DFT results

[LDA] ZrCoGa5 (P4/mmm) (remark: doubtful: it includes the strain energy of another functional's geometry): enthalpy of formation = -0.5 eV/atom
[EAM (force field)] tetragonal TiPt7 (I4/mmm), under biaxial strain of +1% in the (001) plane, other dimensions fixed: E_strain = 4.829 meV atom⁻¹, ⟨σ∥⟩ (tension positive) = 4.876 GPa
[r²SCAN] tetragonal CaRhO (P4_2/mmc), lattice fixed to that of CaRhN (remark: doubtful): R(589 nm) = 60.48 %, RI at 589 nm = 2.135, optical constant k at λ = 589 nm = 3.432
[MS-PBEl] wolframite-type MnMoO4 (P2/c), -2.25% isotropic strain within the (001) plane: theoretical Eg = 0.4 eV
[PBEsol] VTi2Si3C6 (P3m1): density of electronic states g(E) within roughly 0.4 eV on either side of the Fermi level = 0.304 states/eV per atom
[MACE-MPA-0 (machine-learned potential)] hexagonal ordered BaAuAs0.5Sb0.5 (P-6m2): B0 = 48 GPa
[PET-OMAD-S+D3(BJ) (machine-learned potential)] triclinic C8H12N4 (P-1), external pressure of 2 GPa: lowest Γ-point phonon frequency excluding acoustic modes (imaginary reported as negative) = 89.67 1/cm
[PET-OMAD-S (machine-learned potential)] trigonal Mg2Zn4S5Te (P3): B0 = 62 GPa
[PET-OMat-S (machine-learned potential)] monoclinic Na2ScSbTe4 (P2/m): enthalpy of formation = -0.8 eV/atom
[SevenNet-l3i5 (machine-learned potential)] cubic ZrAuF6 (Fm-3m): enthalpy of formation = -2.6 eV/atom
[PBEsol] tetragonal FeAu8 (I4/mmm): calculated density = 18.19 g/cc, average nearest-neighbour interatomic distance = 2.811 angstrom, length of lattice vector a = 8.688 angstrom, c = 3.945 angstrom, mean distance d_avg of the 12 nearest atoms from the Fe site = 2.819 angstrom
[r²SCAN] tetragonal KGaS2 (I-42d): average volume per atom = 25 Å^3/atom